- reaction Ru(acac)2(CO)2(g) + 3 HCHO(g) → Ru(s) + 3 C2H2(g) + 9 CO(g) + 7 H2(g), acac: acetylacetonate: RPBE//rev-vdW-DF2 (remark: this method missed its lab check, putting depositions too far uphill) electronic reaction energy 14.51 eV, reaction free energy with each gas at 1 bar (200 °C) 2.19 eV, reaction free energy with each gas at 1 bar (300 °C) 0.05 eV, reaction free energy with each gas at 1 bar (400 °C) -2.09 eV
- reaction MoO2I2(g) + 2 N2H4(g) → Mo(s) + 2 H2(g) + 2 N2(g) + 2 H2O(g) + 2 I(g): r2SCAN+rVV10//rev-vdW-DF2 (remark: this method missed its lab check, putting depositions too far uphill) electronic reaction energy 2.47 eV, reaction free energy with each gas at 1 bar (200 °C) -1.01 eV, reaction free energy with each gas at 1 bar (300 °C) -1.61 eV, reaction free energy with each gas at 1 bar (400 °C) -2.22 eV